{"compound": "AlTiSc2", "space_group": "Cmcm", "method": "r2SCAN meta-GGA", "remark": "the magnetic order is undecided", "magnetic moment [μB per atom]": 0.52}
{"compound": "CuNiSi2", "space_group": "P-3m1", "method": "r2SCAN meta-GGA", "density [g/cm³]": 6.05, "energy above competing phases [meV/atom]": 196, "cohesive energy [eV/atom]": 4.56, "states at Fermi level [per eV per atom]": 0.38}
{"compound": "Ni2TaTe2", "space_group": "Pnma", "method": "r2SCAN meta-GGA", "phonon-limited resistivity at 300 K [μΩ cm]": 59.9}
{"compound": "Pt3S2", "space_group": "P-3m1", "method": "r²SCAN+rVV10", "density [g/cm³]": 11.80, "energy above competing phases [meV/atom]": 295, "cohesive energy [eV/atom]": 5.02, "states at Fermi level [per eV per atom]": 0.56}
{"compound": "NbCo2BaN3", "space_group": "Cc", "method": "r2SCAN meta-GGA", "magnetic moment [μB per atom]": 0.00}
{"compound": "MnRe", "space_group": "Pmc21", "system": "double counting: fixed, bands: r2scan, kelvin: 600", "method": "r²SCAN+DMFT at 600 K with a fixed double counting", "magnetic ions' share of the states at the poorer edge of the gap by DMFT, taken as 0 if there is no gap or a wide band sets it [%]": 0.00}
{"compound": "V6Fe12Ga5Ge", "space_group": "Pmmm", "method": "PBEsol+DMFT at 600 K with a fixed double counting", "magnetic ions' share of the states at the poorer edge of the gap by DMFT, taken as 0 if there is no gap or a wide band sets it [%]": 0.00, "mean lasting moment of the Fe atoms by DMFT [μB]": 0.30}
{"compound": "CuAgO2", "space_group": "C2/m", "method": "HSE06 hybrid DFT", "formation energy [eV per atom]": -0.27}
{"compound": "Cs2Sr(TeO4)(TeO3)", "space_group": "P3m1", "method": "r2SCAN meta-GGA", "formation energy [eV per atom]": -1.73}
{"compound": "Mo4MnCoNiB7N7SeS7Br3Cl3", "space_group": "P3", "method": "HSE06 hybrid DFT", "computed least direct gap [eV]": 1.31}
{"compound": "TiMnH", "space_group": "Pmma", "system": "double counting: fixed, bands: r2scan, kelvin: 600", "method": "r²SCAN+DMFT at 600 K with a fixed double counting, paramagnetic", "paramagnet's gap by DMFT [eV]": 0.0, "mass enhancement by DMFT": 1.37, "electronic heat capacity coefficient γ by DMFT, per formula unit [mJ/(mol K²)]": 4.9, "paramagnet's largest lasting local moment along one axis by DMFT [μB]": 0.31, "largest instantaneous local moment along one axis by DMFT [μB]": 1.79}
{"compound": "Al2ZnSrS5", "space_group": "P212121", "method": "r2SCAN meta-GGA", "computed least direct gap [eV]": 3.35}
{"compound": "BaP", "space_group": "P-62m", "method": "r²SCAN+rVV10", "shear modulus [GPa]": 19, "Young's modulus [GPa]": 49}
{"compound": "Fe22Ni7O40", "space_group": "P2", "method": "r²SCAN+U", "energy above competing phases [meV/atom]": 23}
{"compound": "Pt5K4I6Cl12 (11-1) surface", "space_group": "P-1", "method": "r2SCAN meta-GGA", "surface energy [J/m²]": 0.14}
{"compound": "LiK2CsGe2Si2", "space_group": "P212121", "method": "r2SCAN meta-GGA", "formation energy [eV per atom]": -0.26}
{"compound": "NbCu5O4", "space_group": "P-1", "method": "r2SCAN meta-GGA", "formation energy [eV per atom]": -1.18}
{"compound": "Gd3TiO6", "space_group": "P21/c", "method": "r²SCAN+U", "volume [Å³ per atom]": 13.3}
{"compound": "BiV3O6", "space_group": "Pna21", "method": "r²SCAN+U+rVV10", "volume [Å³ per atom]": 11.7}
{"compound": "SnNi3O5", "space_group": "P21/c", "method": "r²SCAN+U+rVV10", "computed least direct gap [eV]": 1.38}
{"compound": "Na2Ni2S3O12", "space_group": "C2/c", "method": "r²SCAN+U", "magnetic moment [μB per atom]": 0.00}
{"compound": "Ga7C", "space_group": "P1", "method": "r2SCAN meta-GGA", "formation energy [eV per atom]": 0.04}
{"compound": "AuCu4PO4", "space_group": "P4/nmm", "method": "r²SCAN+rVV10", "formation energy [eV per atom]": -0.87}
{"compound": "2H-WS2", "space_group": "P63/mmc", "method": "r²SCAN+D4", "shear modulus [GPa]": 41, "Young's modulus [GPa]": 100, "experiment": "WS2 (P63/mmc): Young's modulus = 302.4 GPa (monolayer)"}